r2SCAN+rVV10 gives wurtzite AlN with Sc on 33.3% of the cation sites ((0001) film at +3% biaxial strain, one quasi-random Al32Sc16N48 cell) a density of 3.346 g/cm³, an effective polar phonon frequency (perpendicular to c) of 586 cm-1 and an effective polar phonon frequency (along c) of 429 cm-1. GGA-PBEsol gives Ca randomly substituted for Al in Al<sub>2</sub>Ca in Fd-3m (5.9 defects per 100 lattice sites, i.e. 9% of the Al sublattice) a density of 2.39 g/cm³ and a volume change from the perfect crystal with as many sites (uncertain by 0.5 points or more) of 6.8 %. r2SCAN+rVV10 gives monoclinic P21/c HfO<sub>2</sub> with 3.12% cation-site Be doping and 1.56% of O sites vacant for charge compensation (0 GPa, Hf<sub>31</sub>BeO<sub>63</sub> quasirandom supercell, single configuration) a density of 9.935 g/cm³ and an effective polar phonon frequency of 348 cm-1. r2SCAN+rVV10 predicts that wurtzite ZnO with Mg on 33.3% of the cation sites (stress-free, one quasi-random Zn32Mg16O48 cell) has a density of 4.798 g/cm³, an effective polar phonon frequency (perpendicular to c) of 442 cm-1 and an effective polar phonon frequency (along c) of 408 cm-1. r2SCAN+rVV10 predicts that tetragonal (P42/nmc) ZrO2 with uncompensated vacancies on 1.56% of the O sites (clamped to the polar phase's (111) plane at 0% biaxial strain, in its own lowest orientation, Zr32O63 cell) has a density of 6.067 g/cm³ and an effective polar phonon frequency of 210 cm-1. r2SCAN+rVV10 predicts that tetragonal (P42/nmc) ZrO2 with Al on 12.5% of the cation sites and compensating vacancies on 3.12% of the O sites, with the dopants filling adjacent cation planes in turn, normal to the polar phase's a axis (relaxed lattice, Zr<sub>28</sub>Al<sub>4</sub>O<sub>62</sub> simulation cell) has a density of 5.730 g/cm³ and an effective polar phonon frequency of 244 cm-1. r2SCAN+rVV10 gives t-phase Hf<sub>0.5</sub>Zr<sub>0.5</sub>O<sub>2</sub> (P42/nmc) with 6.25% Mg (cation-site basis) and 3.12% compensating O vacancies (O-site basis) (in-plane cell vectors of the polar phase's (001) plane scaled by 0% biaxial strain, own orientation of lowest energy, one special quasi-random Hf<sub>15</sub>Zr<sub>15</sub>Mg<sub>2</sub>O<sub>62</sub> cell) (remark: the tetragonal cell is distorted, and is tetragonal only on average) a density of 7.923 g/cm³ and an effective polar phonon frequency of 238 cm-1. r2SCAN+rVV10 predicts that Hf<sub>0.5</sub>Zr<sub>0.5</sub>O<sub>2</sub> with the monoclinic P21/c structure and 6.25% cationic substitution by Ti (in-plane cell vectors of the polar phase's (111) plane scaled by -1% biaxial strain, own orientation of lowest energy, one special quasi-random Hf<sub>15</sub>Zr<sub>15</sub>Ti<sub>2</sub>O<sub>64</sub> cell) (remark: the monoclinic phase is strongly distorted) has a density of 7.746 g/cm³ and an effective polar phonon frequency of 306 cm-1.